First-principles data

Zr3RhIr2Zn3 (space group P-62m) by DFT-r2SCAN -> single-crystal elastic constant C11 240 GPa, single-crystal elastic constant C12 155 GPa, single-crystal elastic constant C13 135 GPa, single-crystal elastic constant C33 167 GPa, single-crystal elastic constant C44 70.9 GPa